Crystal  Symmetry  Case  Functional  Distance between the In-As neighbours that the load stretches most (at 15% tensile strain) [Å]  Distance between the In-As neighbours that the load stretches most (at 18% tensile strain) [Å]
InAs  F-43m, cubic  uniaxial strain ⊥ (111), zero transverse strain  r2SCAN  3.017  3.149